Crystal & Space group & System & Theory & Mean nearest-neighbour distance [Å] & Separation of the film's two opposite outermost atomic planes [Å] & Shortest interatomic distance [Å] \\
\hline
MgPt2Ni(100) & I4/mmm & d_slab = 7.8 Å & DFT (r2SCAN) & 2.614 & 6.212 & 2.568 \\
YCu2As2(11-20) & P-3m1 & d_slab = 8.1 Å & DFT (r2SCAN) & 2.471 & 6.302 & 2.338 \\
In2S3 (diindium trisulfide) & Imm2 & (100) slab, d_slab = 11.8 Å & hybrid DFT (HSE06) & 2.412 & 12.14 & 2.370 \\
CoCu2Al2(110) & I4mm & d_slab = 8.4 Å & DFT (r2SCAN) & 2.478 & 6.447 & 2.448 \\
LiPoO2Br(010) & P21/m & d_slab = 8.2 Å & DFT (r2SCAN) & 2.083 & 6.333 & 1.887 \\
Sc2PAs(11-20) & P63/mmc & d_slab = 5.6 Å & DFT (r2SCAN) & 2.570 & 4.031 & 2.527 \\
FeAl6Ge2 & P-62m & (10-10) surface, 5.8 Å film & DFT (r2SCAN) & 2.495 & 4.348 & 2.412 \\
Cu4Si(110) & I4/m & d_slab = 7.9 Å & DFT (r2SCAN) & 2.402 & 6.717 & 2.356 \\
CaMg2Cu2 & I4/mmm & (100) surface, 4.2 Å film & DFT (r2SCAN) & 2.579 & 2.225 & 2.352 \\
Ti3Rh(001) & Cmcm & d_slab = 4.4 Å & DFT (r2SCAN) & 2.501 & 2.127 & 2.458 \\
In3SbS6(010) & P21/m & d_slab = 7.7 Å & DFT (r2SCAN) & 2.450 & 8.032 & 2.388 \\
MgZnTe2 & Pna21 & (010) surface, 17.7 Å film & hybrid DFT (HSE06) & 2.670 & 16.10 & 2.571 \\
WAg(100) & Cmme & d_slab = 9.4 Å & DFT (r2SCAN) & 2.632 & 8.221 & 2.440 \\
BaAgSF(100) & P4/nmm & d_slab = 4.2 Å & hybrid DFT (HSE06) & 2.522 & 2.431 & 2.514 \\
Hg2SeTe & I-42d & (110) surface, 6.7 Å film & DFT (r2SCAN) & 2.671 & 5.113 & 2.611 \\
YSc2Ir3 & P4/mmm & (110) surface, 4.6 Å film & DFT (r2SCAN) & 2.685 & 2.593 & 2.636 \\